DFT results

crystal & space group & system & functional & cell volume per atom [Å^3/atom] \\
\hline
RaSiI & I-42m & no spin & r2SCAN & 43.2 \\
BOF & Pnma & - & r2SCAN & 11.0 \\
KAu$_3$SnSi$_2$Te$_6$ & P312, No. 149 & - & r2SCAN+rVV10 & 30.6 \\
SrHo$_2$Te$_3$ & P6$_3$/mmc, No. 194 & - & r2SCAN & 31.4 \\